Simulation summary

crystal  symmetry  case  method  remark  result
the gas-phase protolysis MoOF4 + H2O2 → MoO(OOH)F3 + HF  -  -  transition-state theory with Eckart tunneling on PW6B95-D3(BJ)//ωB97X-D3(BJ)  the same calculation in ωB97M-V missed its lab check on rates  log10 k_HPL at 100 °C (k in cm³/molecule/s) -19.4; log10 k_HPL at 200 °C (k in cm³/molecule/s) -18.2; log10 k_HPL at 300 °C (k in cm³/molecule/s) -17.4; log10 k_HPL at 400 °C (k in cm³/molecule/s) -16.8
third intermediate in the aqueous cleavage of the Si-O bond of SiF3-OSn(OH)3 (a cluster model of a silicate of Sn) by water (helped by H3PO4)  -  3 further explicit waters, etchant at 1 mol/L, associative path; at this point: adduct  ωB97M-V/SMD//B3LYP-D4  -  Si–O(leaving group) Wiberg bond index 0.60; intrinsic atomic orbital (IAO) charge on the Si center 2.01 e; IAO partial charge of the leaving oxygen atom -0.85 e
elementary step Si(CH₃)₃(OH)* + * → Si(CH₃)₂(OH)* + CH₃* on W(110)  -  -  harmonic transition-state theory on r²SCAN+rVV10//rev-vdW-DF2  the same calculation in rev-vdW-DF2 missed its lab check on barriers  log₁₀ of the forward rate constant kf (s⁻¹) at 200 °C 3.8; log₁₀ of the forward rate constant kf (s⁻¹) at 300 °C 5.1; log₁₀ of the forward rate constant kf (s⁻¹) at 400 °C 6.1; log10(k_rev/s⁻¹) at 300 °C, per site at unit coverages -5.1; log10 of the fraction of gas-phase collisions with the surface that lead to reaction at 300 °C -1.4
aqueous conversion of [Sn(C6H4O2)2(H2O)2] (distorted octahedral, singlet, ligand bound by 4 phenolic O) to [Sn(C6H4O2)2(H2O)3] (pentagonal bipyramidal, singlet, ligand bound by 4 phenolic O)  -  balanced by liquid water; ligand, in any protonation state: catecholate  r²SCAN-D4/SMD//B3LYP-D4 with no outer waters  not checked against measurements  standard Gibbs energy change (ΔG°, 25 °C) 20.8 kJ mol⁻¹
H/Si(110) at 1 ML on top Si sites, with an excess of 6.4 H per nm²  -  recoil ejection of SiH3 from the surface, COM kick to SiH₃ along the outward normal, 1 Si-Si bond to slab, group's Si at depth 1.36 Å from topmost atom, A_cell = 1.25 nm², T = 0 K  RPBE on r²SCAN geometries  the same calculation in r2SCAN missed its lab check on differences between elements' cohesive energies  single-point removal energy of neutral SiH₃ with no geometry optimization 2.86 eV
substitutional N on an O site near the amorphous Al₂O₃/amorphous In₃GaZn₂O₈ interface  -  at a depth of 0.2 Å in amorphous Al₂O₃ from interface 1, 3-fold coordinated by Al  HSE06 hybrid DFT  one site in one model  spin-only total magnetic moment of the supercell, charge state 0 1 μB; shortest bond distance from the N atom, to a neighbouring Al, charge state 0 1.840 Å; IAO charge of the N atom, charge state 0 -0.78 e; largest Hirshfeld atomic magnetic moment, on N, in charge state 0 0.72 μB
cuprite (Cu₂O)  -  nearest-neighbor Cl_{O}–Cl_{O} pair, charge-state-specific ground-state geometry  HSE06 hybrid DFT  the supercell may bias an open shell's anisotropy; not checked against measurements  defect level E(+1/0) − Ev, hydrostatic strain with ΔV/V₀ = -1.5% 0.785 eV; charge transition level ε(+1/0) relative to the VBM at -2% biaxial strain in the (001) plane, most favorable defect orientation 0.828 eV; CTL (+1/0) from the valence band edge at -1% strain, [110] uniaxial loading, most favourable orientation 0.947 eV; CTL (+1/0) from the valence band edge at +1% strain, [110] uniaxial loading, most favourable orientation 0.991 eV
α-cristobalite SiO2(101) with 4.9 single silanols per nm²  -  band of the Si-O stretch of O bonded to Hf and Si (mixed with the symmetric Hf-O stretch of O bonded to Hf and Si; the higher in wavenumber of 2 such; one mode per cell) at the reacting site after the step Hf-O-H* + SiH3(NiPr2) → Hf-O-SiH3* + HNiPr2 (earlier: HfCl4 binds at O-H and loses Cl as HCl, then H2O replaces the grafted group's Cl with OH, releasing HCl (three times)), 1.6 nm² cell  rev-vdW-DF2  not checked against measurements; the product may have lower forms  infrared intensity per cell for polarization perpendicular to the surface 9.9 km/mol
SiHI₂ adsorbate on the Si termination of Mo₃Si(110) with an existing PF₃ adlayer (3.7 PF₃ nm⁻²)  -  surface cell area 1.35 nm²  optB88-vdW//rev-vdW-DF2  the same calculation in rev-vdW-DF2 missed its lab check on clean surfaces; the layer rearranges into a higher form than its reference, and a lower one may exist; an adsorbed state may be short-lived  formation energy referenced to gas-phase HI, SiH₄ and H₂ -2.58 eV; change in E_ads with respect to the pristine surface (positive = less strongly bound) 0.74 eV
molybdenite (MoS₂)  #194  nearest-neighbor N_{S}–Ta_{Mo} pair, 2H polytype, at the measured lattice, charge -1, Cs symmetry, local vibrational mode: the highest of 3, mainly a stretch of Ta-N  HSE06 hybrid DFT  -  harmonic vibrational wavenumber 614 cm^-1
GaSb-I  -  Sr_{Ga} center  r²SCAN+rVV10 with HSE06 band edges  an unsure finite-size correction; a charge may not be stable; unreliable, as a larger cell changes the relaxation energy greatly; this method missed its lab check on levels  lattice relaxation energy for electron capture by the 0 charge state 0.48 eV
C  Fd-3m  Ge on C's site next to Mg on C's site, net spin 0 μB at charge 0 and 1 μB at charge -1  DD-r²SCAN  it has rearranged away from the named sites  acceptor level (0/-) above Ev 4.56 eV; acceptor level (0/-) below Ec 1.03 eV
wet-etch cleavage of the Si-C bond of SiF₃-CH₂OH by OH⁻ in water (cluster stand-in for an as-deposited or plasma-exposed low-k film)  -  explicit solvation by 3 further H2O, 1 mol dm⁻³ etchant, associative mechanism as an alternative to the lowest route found  LC-ωPBE-D3(BJ)/SMD//B3LYP-D4  this method missed its lab check  Gibbs free energy barrier at 25 °C (largest rise from the reactants or any preceding minimum) 141.2 kJ mol⁻¹
N on O's site with added H near the interface of amorphous SiO2 on amorphous InGaZnO4  -  1.1 Å into the amorphous InGaZnO4 from interface 2  r2SCAN meta-GGA  one site in one model; includes a wider rearrangement of the stack; not checked against measurements  energy released on binding a free H atom, with the defect in charge state +1 both before and after 4.34 eV
monoclinic HfO₂  #14  Ca_{Hf} center, charge -1, spin 1/2, about C1 symmetry, nucleus: O with 2 Hf at 1.96 to 2.04 Å and 1 Ca at 2.20 Å, 2.93 Å from the atom with the most spin  HSE06 hybrid DFT  this charge is never the stable one  ¹⁷O A-tensor eigenvalue of smallest magnitude -0.63 MHz; oxygen-17 hyperfine interaction tensor eigenvalue with the middle absolute value -0.70 MHz; largest-magnitude principal value of the ¹⁷O hyperfine tensor -9.64 MHz; A_iso^core(¹⁷O) 2.29 MHz
Sr-substituted polar orthorhombic HfO₂ with Sr on 3.12% of cation sites, having compensating vacancies on 1.56% and uncompensated vacancies on 3.12% of its O sites  -  at zero stress, single quasirandom Hf₃₁SrO₆₁ supercell without domain walls, tensor axes: 1 long axis, 3 along P (P = 0 in fluorite)  HSE06 hybrid DFT  not checked against measurements  piezoelectric tensor component d33 -2.1 pm/V; piezoelectric tensor component d31 -3.3 pm/V; piezoelectric tensor component d32 -1.6 pm/V; piezoelectric tensor component d15 -3.8 pm/V; piezoelectric tensor component d24 5.0 pm/V; d33,f (clamped film, along c) -3.57 pm/V
hydroxylated (0001) surface of α-Al₂O₃ with a bridging OH density of 15.3 nm⁻²  -  Sb atom (in C4H12N2Sb; bonded to 2 N, and to O of the surface) of the adsorbed product of the step O-H* + Sb(NMe2)3 → O-Sb(NMe2)2* + HNMe2, adsorbed at a surface density of 0.73 × 10¹⁴ per cm²  r²SCAN on r²SCAN+rVV10 geometries  the product may have lower forms  ground-state Bader charge of Sb 1.76 e
amorphous Ga-Zn-O with Ga:Zn = 2:1  -  Zn atom (neighbours O at 1.90, 1.98 and 2.04 Å; H at 1.72 Å; nearest metal Ga at 2.91 Å; 1.72 Å from the defect) at interstitial H (charge -1; as H on metal; nearest metals Zn at 1.7 Å, Zn at 1.7 Å, Ga at 2.5 Å, Ga at 3.1 Å and Ga at 3.3 Å)  LAK on r²SCAN geometries  such values missed their lab check; a learned potential made the glass; usually not the lowest form at this charge; includes a lasting rearrangement of the glass  C_Q (e²qQ/h) of ⁶⁷Zn 13.3 MHz; EFG asymmetry parameter η 0.75
amorphous In-Zn-O with In:Zn = 1:5  -  Zn atom (bonded to 4 O; to 5 O without the defect; 2.56 Å from the defect) at an O vacancy holding two H (charge +2; as one H on metal and a hydroxyl; the missing O was bonded to 4 Zn; nearest metals Zn at 1.7 Å, Zn at 2.0 Å, Zn at 2.2 Å, Zn at 2.6 Å and In at 3.1 Å)  HSE06 on r²SCAN geometries  such values missed their lab check; a learned potential made the glass; includes a lasting rearrangement of the glass  C_Q (e²qQ/h) of ⁶⁷Zn -24.3 MHz
the reaction SiH4* → SiH3* + H* on Si-terminated CoSi2(111) precovered with 3.4 acac per nm²  -  1.49 nm² cell, acac: acetylacetonate  rev-vdW-DF2  this method missed its lab check on clean surfaces' barriers; the layer has a lower arrangement that the search missed; the surface itself rearranges; counts from the reactant's rearranged layer; the top may be too high, as its layer is in a higher form than the reactant's  ETS relative to the gas-phase reactant 1.28 eV
ordered Mg₀.₅Zn₀.₅Se  #115  Si_{Se} center, ordered alloy  DD-RSH-CAM  this charge state isn't settled  nearest-neighbor Si-Se distance (charge state +4) 2.36 Å; displacement of Si from the lattice site in charge state +4 2.30 Å; nearest-neighbor Si-Zn distance (charge state +2) 2.34 Å; displacement of Si from the lattice site in charge state +2 1.96 Å; nearest-neighbor Si-Zn distance (charge state 0) 2.42 Å; displacement of Si from the lattice site in charge state 0 0.20 Å
rutile GeO2  P42/mnm  Al on Ge's site next to Ga on Ge's site, charge 0, spin 1, about Cs symmetry, nucleus: Ge with 6 O at 1.83 to 1.95 Å, 1.95 Å from the atom with the most spin  PBEsol on HSE06 geometries  not a gapped ground state in this method  ⁷³Ge quadrupolar coupling constant 16.8 MHz; spin-up minus spin-down electron count in the atom's Voronoi cell -0.007 electrons
•N≡Ga3 dangling bond with an added F, near the interface of SiO₂ on polar-face Al₀.₂₅Ga₀.₇₅N  -  d = 1.1 Å into Al₀.₂₅Ga₀.₇₅N, interface 2: N-polar Al₀.₂₅Ga₀.₇₅N(0001̄)/SiO₂  TASK  one site in one model; a metastable level in HSE06; a lower structure may be missing; the carrier is trapped on other atoms nearby; the same calculation in HSE06 missed its lab check  thermodynamic charge transition level ε(+1/0) referenced to the Al₀.₂₅Ga₀.₇₅N valence band maximum 0.27 eV
ZnGaInO₄  #10  nearest-neighbor Li_{Zn}–Mg_{Zn} pair, Ga and Zn ordered in rows, charge 0, spin 1/2, about C1 symmetry, nucleus: Mg with 5 O at 1.97 to 2.17 Å, part of the defect, 4.1 Å from the atom with the most spin  HSE06 hybrid DFT  the isotropic part lacks core polarization  ²⁵Mg HFC principal component Aii (smallest in magnitude) 0.01 MHz; ²⁵Mg HFC principal component Aii (middle in magnitude) 0.20 MHz; ²⁵Mg HFC principal component Aii (largest in magnitude) 0.23 MHz